DFT results

tetragonal Ta₂NbSi₂ (tantalum niobium silicide) [P4/mbm], (100) face, 13.4-Å-thick slab / WC (remark: doubtful: it includes the strain energy of another functional's geometry) / surface energy per unit area: 2.66 J m⁻²